Task: estimate the RPBE ΔSCF on r²SCAN+rVV10 geometries result for a surface Co atom (bonded to H and 9 Co; level with the adsorbate-free surface's top heavy atom; one of 3 alike) beside reacted HBr (split into Br (on Co) and H (on Co)) on bare Co(0001) (coverage 1.19 per nm²) (remark: its calibration, in a metal, may not carry over; other products may be lower; about the mean of a spin-split line).
Answer: Co 2p3/2 BE (vs. E_F, one-point calibration to experiment) 778.15 eV